V6O13 (space group Fmmm)
functional: r2SCAN+U
remark: has imaginary modes; without LO-TO splitting
highest phonon wavenumber at q = 0 (without LO–TO splitting): 905 1/cm

Gd3WO6Cl3 (space group No. 176), for T = 300 K
functional: r²SCAN
phonon thermal conductivity (κph): 2.1 W/mK
isotopically pure κph: 2.1 W/mK
phonon thermal conductivity κph in grains of size 100 nm: 1.7 W/mK
thermal diffusivity α (lattice only): 0.91 mm²/s
CV/V: 2.31 MJ/(m³ K)
heat-capacity-weighted anharmonic linewidth (% of frequency): 2.9

MgCdTe2 (space group No. 156), electron transport
functional: HSE06 with spin–orbit coupling
S at carrier concentration 1e+18 cm⁻³ and T = 300 K: -248 μV/K
S at carrier concentration 1e+19 cm⁻³ and T = 300 K: -90 μV/K
S at carrier concentration 1e+20 cm⁻³ and T = 300 K: -24 μV/K

Zn2PdO4 (space group Imma), at 600 K
functional: r²SCAN
frequency ω at which the normalized cumulative κL of 100 nm grains reaches 50%: 77 1/cm
frequency ω at which the normalized cumulative κL of 100 nm grains reaches 90%: 257 1/cm

BaGdCuSe3 (space group Cmcm), at 600 K
functional: r2SCAN+rVV10
κ_lat (a axis): 1.5 W/mK
lattice thermal conductivity along [010]: 0.74 W/mK
κph ∥ c: 0.82 W/mK

NbSe2Br2 (space group C2/m), holes
functional: HSE06 with spin–orbit coupling
S at carrier concentration 1e+18 cm⁻³ and T = 600 K: 711 μV/K
S at carrier concentration 1e+19 cm⁻³ and T = 600 K: 513 μV/K
S at carrier concentration 1e+20 cm⁻³ and T = 600 K: 316 μV/K
S at carrier concentration 1e+21 cm⁻³ and T = 600 K: 127 μV/K

CuCoV4O12 (space group No. 1), for T = 300 K
functional: r2SCAN+U
phonon frequency below which 50% of the heat is carried: 55 1/cm
phonon frequency below which 90% of the heat is carried: 367 1/cm

double perovskite strontium yttrium ruthenate, for T = 600 K
functional: r²SCAN
phonon frequency below which 50% of the heat is carried: 61 1/cm
phonon frequency below which 90% of the heat is carried: 208 1/cm

PdV2O6 (space group No. 15), free holes
functional: HSE06 with spin–orbit coupling
S at carrier concentration 1e+18 cm⁻³ and T = 600 K: 697 μV/K
S at carrier concentration 1e+19 cm⁻³ and T = 600 K: 498 μV/K
S at carrier concentration 1e+20 cm⁻³ and T = 600 K: 303 μV/K
S at carrier concentration 1e+21 cm⁻³ and T = 600 K: 124 μV/K

Nb3Au2 (space group No. 139)
functional: r²SCAN
axial thermal expansivity (1/a)(da/dT) at 300 K: 6.7 ppm/°C
coefficient of linear thermal expansion (CLTE) parallel to b at 300 K: 6.7 ppm/°C
linear thermal expansion coefficient along the c axis at 300 K: 12.6 ppm/°C

NbRhSi (space group Pnma)
functional: r2SCAN with spin–orbit coupling
remark: The undoped crystal's own electrons and holes change the coefficient by 10 μV/K or more up to 10²¹ per cm³ at 300 K, up to 10²¹ at 600 K and up to 10²¹ at 900 K, and the second set's often at heavier doping and lower temperature too. Those values hang on the overlap, and on giving electrons and holes the same relaxation time. HSE06 gives these bands no gap
intrinsic σ/τ along the a axis at 300 K: 52 ×10¹⁸ per Ω m s
intrinsic σ/τ along the a axis at 600 K: 54 ×10¹⁸ per Ω m s
intrinsic σ/τ along the a axis at 900 K: 57 ×10¹⁸ per Ω m s
undoped electrical conductivity over relaxation time along the b axis at 300 K: 73 ×10¹⁸ per Ω m s
undoped electrical conductivity over relaxation time along the b axis at 600 K: 76 ×10¹⁸ per Ω m s
undoped electrical conductivity over relaxation time along the b axis at 900 K: 82 ×10¹⁸ per Ω m s

Fe5O7 (space group No. 8)
functional: r2SCAN+U
remark: has imaginary modes
most negative vibrational frequency of the lattice: -36 1/cm
largest phonon frequency in the Brillouin zone: 683 1/cm
frequency of the uppermost LO branch as q → 0: 675 1/cm

BaSr2F6 (space group No. 139)
functional: r²SCAN
atomic volume: 17 Å³ per atom

C15 ScAl2 (space group No. 227)
functional: r²SCAN
Tc with μ* = 0.10: 0.00 K
Tc with μ* = 0.16: 0.00 K

Sr5Rh14B10 (space group Fmmm)
functional: PBEsol
TCR at 300 K: 0.42 % per K
electrical resistivity at 77 K: 2.6 micro-ohm cm
electrical resistivity ρ at 300 K of a 8 nm wire oriented along the most favourable of the three axes: 43 micro-ohm cm
300 K current-weighted mean free path of conduction electrons: 20 nm
Drude lifetime τD at T = 300 K: 37 fs
electron thermal conductivity ke at 300 K (WF law): 32 W/mK

SrCa4Te5 (space group No. 139)
functional: r2SCAN+rVV10
F_vib including zero-point energy at 50 K: 21 meV/atom
F_vib including zero-point energy at 100 K: 15 meV/atom
F_vib including zero-point energy at 200 K: -11 meV/atom
F_vib including zero-point energy at 298 K: -48 meV/atom
F_vib including zero-point energy at 600 K: -207 meV/atom
F_vib including zero-point energy at 1000 K: -477 meV/atom

rubidium tetraperoxoniobate (space group No. 121)
functional: r²SCAN
remark: signs depend on the cell's orientation
Pockels coefficient r63: 1.83 pm/V
Pockels coefficient r41: 0.39 pm/V

BaZnB2O5 (space group No. 5), electron transport
functional: r2SCAN with spin–orbit coupling
S at carrier concentration 1e+18 cm⁻³ and T = 900 K: -554 μV/K
S at carrier concentration 1e+19 cm⁻³ and T = 900 K: -357 μV/K
S at carrier concentration 1e+20 cm⁻³ and T = 900 K: -172 μV/K

calcium phosphide (space group No. 206), for T = 300 K
functional: r2SCAN+rVV10
median mean free path of heat carriers: 54 nm
κ-weighted median phonon speed: 2.7 km s⁻¹
median relaxation time τ of the heat carriers: 19 ps

Ca2LaSbO6 (space group No. 14), free holes
functional: HSE06 with spin–orbit coupling
S at carrier concentration 1e+18 cm⁻³ and T = 900 K: 809 μV/K
S at carrier concentration 1e+19 cm⁻³ and T = 900 K: 611 μV/K
S at carrier concentration 1e+20 cm⁻³ and T = 900 K: 413 μV/K
S at carrier concentration 1e+21 cm⁻³ and T = 900 K: 221 μV/K

Pb2Ti4O9F2 (space group C2/m)
functional: r²SCAN
low-frequency dielectric constant: 64

SrAg2Te2 (space group No. 164)
functional: r2SCAN+rVV10
remark: has imaginary modes
most negative vibrational frequency of the lattice: -15 1/cm
largest phonon frequency in the Brillouin zone: 165 1/cm
frequency of the uppermost LO branch as q → 0: 162 1/cm

zincblende GeSi
functional: r²SCAN
directionally averaged linear thermal expansion coefficient αL at 100 K: 1.0 ppm/°C
directionally averaged linear thermal expansion coefficient αL at 200 K: 3.4 ppm/°C
directionally averaged linear thermal expansion coefficient αL at 300 K: 4.5 ppm/°C
directionally averaged linear thermal expansion coefficient αL at 400 K: 5.0 ppm/°C
directionally averaged linear thermal expansion coefficient αL at 500 K: 5.3 ppm/°C
directionally averaged linear thermal expansion coefficient αL at 700 K: 5.5 ppm/°C

Ba3In2O5Se (space group No. 123)
functional: r²SCAN
atomic volume: 19 Å³ per atom